Simulation summary

* gaseous Mg(SiMe3)Cl⁺, doublet, cation of: chloro(trimethylsilyl)magnesium: ωB97X-D3(BJ) distance between the magnesium and silicon atoms 2.823 Å, distance between the magnesium and chlorine atoms 2.134 Å, chlorine–magnesium–silicon angle 175 deg